First-principles data

formula, symmetry, case, theory, E_surf [J/m²]
Co₂FeSi₆, "Cmcm, orthorhombic", "(1 7 0) slab, without spin polarization", r²SCAN, 1.83